DFT results

The (110) surface of SiO2 (silicon(IV) oxide) (No. 82) (18.8 Å thin film) was studied in PBEsol (remark: doubtful: it includes the strain energy of another functional's geometry), where its γ_surf equals 1.7 J/m2. Measurements on SiO2 (amorphous) find a mean surface energy of 0.26 J/m² (296 K, total surface energy (enthalpy), heat of solution).